Simulation summary

orthorhombic La$_{3}$Mg$_{4}$Ge$_{4}$ in Immm / DFT (r2SCAN) / mean Bader charge (La): 1.35 e / mean Bader charge (Mg): 1.47 e / mean Bader charge (Ge): -2.48 e
monoclinic ScUZr$_{2}$N$_{4}$ in P2/m / hybrid DFT (HSE06) / calculated band gap: 0.00 eV
Zr$_{2}$AlC MAX phase in P6$_{3}$/mmc / DFT (r2SCAN) / shear modulus: 97.9 GPa / Young's modulus: 235 GPa / Poisson ratio: 0.20 / density: 5.29 g/cm³ / hydrostatic bulk modulus: 131 GPa / universal anisotropy index: 0.02; vs experiment: density 5.3 g/cm³ (theoretical density from lattice parameters)
cubic ZrRuIrAl in F$\bar{4}$3m / DFT (r2SCAN) / electron density of states mass: 2.2 m_e / effective density of conduction states at 300 K: 8.3e+19 per cm³ / distance to the next conduction band: 0.00 eV / hole mass: 0.17 m_e / hole density of states mass: 0.49 m_e / effective density of valence states at 300 K: 8.7e+18 per cm³
monoclinic Ag$_{2}$ZrSe$_{2}$S in C2/m / DFT (r2SCAN) / distance to the next valence band: 0.10 eV
trigonal TiW$_{2}$ in P$\bar{3}$m1 / DFT (r2SCAN) / mean Bader charge (Ti): 1.22 e / mean Bader charge (W): -0.61 e
monoclinic Rb$_{3}$Ca$_{2}$NpO$_{6}$ in C2/m / DFT (r2SCAN) / magnetisation: 0.11 T
LuOsB4 in Pbam / DFT (r2SCAN) / electrons per atom (filled shells, Lu 5d): 2.1 / band centre from the Fermi level (filled shells, Lu 5d): -4.91 eV / electrons per atom (filled shells, Lu 4f): 14 / band centre from the Fermi level (filled shells, Lu 4f): -4.84 eV / electrons per atom (filled shells, Os 5d): 6.7 / band centre from the Fermi level (filled shells, Os 5d): -3.90 eV